Task: estimate the r²SCAN result for P at the Σ7(321)[-111] symmetric tilt GB in fcc Rh (interstitial solute, 3.7×10¹⁴ atoms/cm²).
Answer: shortest P-Rh distance 2.29 Å, Bader charge of the P solute 0.09 e and expansion normal to the boundary, relative to the clean one 0.35 Å